{"formula": "diamond-cubic Ge", "sg": "Fd-3m", "case": "C on Ge's site next to S on Ge's site, net spin 1 μB at charge +1 and 0 μB at charge 0", "xc": "r²SCAN + one-dimensional multiphonon theory with HSE06 coupling", "remark": "from an extrapolated curve; such values missed their lab check badly, and real capture can be far faster", "direct NMP hole capture cross section, 300 K, charge state 0 [cm²]": 2e-14}
{"formula": "VN", "sg": "P-6m2", "case": "F trapped at a vacancy of N, F next to 6 V and 8 N, including the vacancy's formation, F taken from F2 gas, removed N referred to the pure element", "xc": "r²SCAN+rVV10 on rescaled r²SCAN geometries", "remark": "not checked against measurements", "heat of solution without zero-point correction [eV]": 0.24, "zero-point-corrected dissolution energy (zero-point term from r²SCAN) [eV]": 0.28}
{"formula": "amorphous oxide of In and Zn in the atomic ratio 5:1", "case": "O atom (bonded to 1 In and 3 Zn; 2.82 Å from the defect) at an O vacancy holding one H (charge +1; as H on metal; the missing O was bonded to 3 In; nearest metals In at 2.0 Å, In at 2.0 Å, In at 2.2 Å, Zn at 3.3 Å and In at 3.6 Å)", "xc": "r²SCAN", "remark": "not checked against measurements; a learned potential made the glass; without the cell's charged background, about 0.2 eV higher per unit of positive charge; with the core hole its sign may differ", "initial-state oxygen 1s core-electron binding energy minus its mean value in the film without defects [eV]": 0.01, "O 1s binding energy shift without final-state effects, relative to the same atom in the absence of the defect [eV]": 0.20}
{"formula": "pristine TiN(100)", "case": "O atom (in C4H10O3P; bonded to H and P) of reacted BuPO3H2 (split into C4H10O3P (on Ti) and H (on Ti)), adsorbate coverage of 0.56 per nm²", "xc": "r²SCAN on r²SCAN+rVV10 geometries", "remark": "other products may be lower", "ground-state partial charge on O from Bader analysis [e]": -1.46}